Simulation summary

Within PBEsol+D3, LiAuH2 (space group R-3m) is found to have a C44 of 27.66 GPa, a polycrystalline Poisson's ratio ν (Hill average) of 0.281, a speed of sound (longitudinal, polycrystalline) of 3.144 km s⁻¹, a transverse sound velocity v_t of the polycrystalline aggregate of 1.736 km s⁻¹ and a θ_D from the mean sound velocity of 272.3 K. Within Stillinger-Weber (force field), Cd2HgZn2Te5 (space group R3m) is found to have a C44 of 15.32 GPa, a polycrystalline Poisson's ratio ν (Hill average) of 0.324, a speed of sound (longitudinal, polycrystalline) of 3.394 km s⁻¹, a transverse sound velocity v_t of the polycrystalline aggregate of 1.733 km s⁻¹ and a θ_D from the mean sound velocity of 183.0 K. Within HSE12, cubic KNa₂As (potassium sodium arsenide) (space group Fm-3m) is found to have a C44 of 17.39 GPa, a polycrystalline Poisson's ratio ν (Hill average) of 0.227, a speed of sound (longitudinal, polycrystalline) of 4.010 km s⁻¹, a transverse sound velocity v_t of the polycrystalline aggregate of 2.385 km s⁻¹ and a θ_D from the mean sound velocity of 269.9 K. Within HISS+SOC, tetragonal TlLi₂PO₄ (space group I-42m) is found to have a C44 of -27.12 GPa.